the aqueous cleavage of the Si-O bond of SiF3-OTi(OH)3 (a cluster model of a silicate of Ti) by OH⁻, 3 further explicit waters, etchant at 1 mol/L, associative path | r2SCAN-D4/SMD//B3LYP-D4 (remark: this method missed its lab check; includes the metal's uptake of water; the metal may hold too few waters; forms with a further bridge, which can be much lower, were left out) | Gibbs free energy of the fourth transition state (Si-O bond cleavage) relative to the separated reactants at 25 °C: -9.2 kJ/mol | G(product complex) − G(separated reactants) at 25 °C: -57.3 kJ/mol
antipolar orthorhombic (Pbca) Hf0.5Zr0.5O2, clamped to the polar phase's (101) plane at +2% biaxial strain, in its own lowest orientation, one quasi-random Hf16Zr16O64 cell | r2SCAN+rVV10 | mean q_B(Hf): 2.74 e | mean q_B(Zr): 2.69 e | mean q_B(O): -1.36 e
near-interfacial V_O defect with one N atom added, a-Al2O3 on a-InGaZnO4, 2.0 Å into the a-Al2O3 from interface 2 | HSE06 (remark: one site in one model; the passivant doesn't stay bonded at the defect; its depth differs with its charge; this method missed its lab check) | isotropic HFCC (14N) of the atom with the largest spin population, charge state +4: 42.1 MHz
breakdown of CCHCHC already adsorbed on rhodium (100) into CHCHC* and adsorbed C | optB88-vdW//rev-vdW-DF2 (remark: not checked against measurements) | reaction energy E_rxn, non-interacting separate adsorbates: 0.11 eV
H-capped Ge(110) (H:Ge = 1:1 in the top layer) carrying 0.7 adsorbed O per nm², 1.36 nm² supercell | r2SCAN+rVV10 (remark: from a provisional projection) | mean O-Ge ICOHP for added O bonded to 1 Ge and 1 H: -6.95 eV | mean oxygen–germanium bond order ICOBI for newly added oxygen bonded to 1 germanium and 1 hydrogen: 0.80 | mean O-H ICOHP for added O bonded to 1 Ge and 1 H: -9.34 eV | mean O–H BO from ICOBI for added O bound to 1 Ge and 1 H: 0.82
reaction AlH2(Cp)* → AlH(Cp)* + H* on Al-terminated NiAl(100) | harmonic transition-state theory on RPBE//rev-vdW-DF2 | log10 γ at 300 °C, γ = reaction probability per gas-surface collision: 0.0
amorphous InGaO_x (In/Ga = 3/1), Ga atom (bonded to 4 O; 3.80 Å from the defect) at an O vacancy holding one H (charge +1; as H on metal; the missing O was bonded to 2 In and 2 Ga; nearest metals Ga at 1.9 Å, In at 2.3 Å, Ga at 2.4 Å, In at 2.5 Å and Ga at 3.4 Å) | LAK on r2SCAN geometries (remark: such values missed their lab check; a learned potential made the glass; the structure isn't a minimum in HSE06; includes a lasting rearrangement of the glass) | ⁷¹Ga C_Q: -11.5 MHz
the aqueous cleavage of the Zr-O bond of Zr(OH)3-OZr(OH)3 (a cluster model of ZrO2) by F⁻, no further explicit waters, etchant at 1 mol/L, a path on which the metal first binds the new group | LC-ωPBE-D3(BJ)/SMD//B3LYP-D4 (remark: this method missed its lab check; the change with temperature is unreliable; the metal has fewer neighbors than in many solids, so may react far more easily than its film; the metal may hold too few waters; with so few waters the barrier may be far off; ωB97M-V's barriers on metals are below measured ones; forms with a further bridge, which can be much lower, were left out) | log10(k_Eyring/s⁻¹) per bond at 80 °C with 1 mol/L etchant: -1.6
isolated Pd adatom on W(100) | transition-state theory on RPBE with r2SCAN+rVV10's prefactor (remark: the same calculation in r2SCAN+rVV10 missed its lab check on barriers) | jump rate per path along the easiest diffusion direction at 25 °C: 130 s⁻¹ | jump rate per path along the easiest diffusion direction at 100 °C: 14000 s⁻¹ | jump rate per path along the easiest diffusion direction at 250 °C: 3.1e+06 s⁻¹ | jump rate per path along the easiest diffusion direction at 400 °C: 6e+07 s⁻¹
amorphous InGaZnO_x (In/Ga/Zn molar ratio 4/2/3), O atom (of a hydroxyl; neighbours In at 2.15 Å (which has 5 O), In at 2.34 Å (6 O), In at 2.52 Å (5 O); H at 0.978 Å; 0.98 Å from the defect) at interstitial H (charge +1; as a hydroxyl; nearest metals In at 2.6 Å, In at 2.7 Å, In at 2.8 Å, In at 2.9 Å and Ga at 3.1 Å) | r2SCAN (remark: such values missed their lab check; a learned potential made the glass; the sign means little, as η is near 1) | C_Q(¹⁷O): -5.84 MHz | asymmetry η_Q of the quadrupole coupling tensor: 0.90
amorphous In-Ga-Zn oxide (In:Ga:Zn = 2:1:2), metal with a share of the trapped electrons at an O vacancy holding one H (charge -1; with two electrons trapped on metals) | LAK ΔSCF on r2SCAN geometries (remark: not checked against measurements; a learned potential made the glass; most sites may ionize in a larger cell; some sites aren't minima in HSE06; some sites include a lasting rearrangement of the glass; most sites are probably less stable than at charge +1) | 1σ scatter in ΔE_B(Ga 2p) over 8 sites where the atom is Ga: 0.14 eV | 1σ scatter in ΔE_B(In 3d) over 28 sites where the atom is In: 0.22 eV
interstitial O in non-crystalline In-Ga oxide of metal ratio In:Ga = 1:2, where the defect of charge 0 is a peroxide species, first O coordinated to Ga at 1.95 Å and In at 2.18 Å, second to In at 2.14 and 2.15 Å | HSE06 (remark: a learned potential made the glass; not checked against measurements, and a related check on crystals missed; a single hole may be bound too weakly; one site in one model; includes a lasting rearrangement of the glass) | effective two-electron correlation energy (U_eff): -1.50 eV